Simulation summary

| compound | system | method | remark | magnetic moment per atom [μB per atom] |
|---|---|---|---|---|
| VS2 (vanadium disulfide) | 2D slab, +1.2% in-plane biaxial strain | hybrid DFT (HSE06) | doubtful | 0.33 |
| spinel MnRh2O4 | sheared by +2.25% between the [001] and [110] axes | DFT (PBE) | - | 0.00 |